{"compound": "loss of the N(CH3)2 ligand from Al(N(CH3)2)Cl2* to form AlCl2* and N(CH3)2* on the Al-terminated (10-11) surface of Ni2Al3", "method": "r2SCAN+rVV10//rev-vdW-DF2", "remark": "this method puts whole depositions too far uphill", "reaction energy E_rxn, non-interacting separate adsorbates [eV]": 0.50}
{"compound": "reaction Cu(Cp)* + H* → Cu* + CpH* on Al/Cu-terminated θ-CuAl2(101)", "method": "RPBE//rev-vdW-DF2", "remark": "this method puts whole depositions too far uphill", "reaction energy E_rxn, non-interacting separate adsorbates [eV]": 0.44}
{"compound": "SiH3CH3* → CH3* + SiH3* step on Si-terminated tetragonal-phase MoSi2(112) at a N(CH3)2 pre-coverage of 4.0 nm⁻²", "system": "1.24 nm² cell", "method": "RPBE//rev-vdW-DF2", "remark": "not checked against measurements; an adsorbed state may be short-lived", "reaction energy E_rxn, non-interacting separate adsorbates [eV]": 0.59}
{"compound": "fragmentation of surface-bound Ru(cyclo[CCHCHCHCH]) into Ru and cyclo[CCHCHCHCH] adsorbates on the (110) face of RuAl (Al/Ru-terminated)", "method": "rev-vdW-DF2", "remark": "this method puts whole depositions too far uphill; an adsorbate's ring lies on the surface, and has nearly left its metal", "reaction energy E_rxn, non-interacting separate adsorbates [eV]": 0.96}
{"compound": "TiSi2(131) surface step SiBr3N(CH3)2(ad) → SiBr2N(CH3)2(ad) + Br(ad) (Strukturbericht C54, Si/Ti-terminated, cell edges a < b < c)", "method": "r2SCAN+rVV10//rev-vdW-DF2", "remark": "not checked against measurements; a bond is so stretched that an adsorbate may be little more than its pieces", "reaction energy E_rxn, non-interacting separate adsorbates [eV]": -2.32}
{"compound": "HCHO* decomposition to HCO* + H* over Rh(111) in the presence of coadsorbed ethylcyclopentadienyl (EtCp) at 1.9 nm⁻²", "system": "1.57 nm² cell", "method": "r2SCAN+rVV10//rev-vdW-DF2", "remark": "not checked against measurements; the slab's lower magnetic state isn't used", "reaction energy E_rxn, non-interacting separate adsorbates [eV]": -0.74}
{"compound": "bare hex-La2O3(0001)", "system": "etch step SF4(g) → F (on 3 La) + SF3 (on 2 La and 1 O), with the surface's La-O formed (SF4 breaking its S-F bond), 1.20 nm² cell", "method": "RPBE//r2SCAN+rVV10", "remark": "not checked against measurements", "energy of the product state with respect to the non-interacting reactants [eV]": -0.83}
{"compound": "H loss from SiH4* to give SiH3* and H* on the Si-terminated (10-12) facet of TaSi2 already carrying 11.8 Si adatoms per nm²", "system": "1.53 nm² cell", "method": "RPBE//rev-vdW-DF2", "remark": "not checked against measurements", "reaction energy E_rxn, non-interacting separate adsorbates [eV]": -1.26}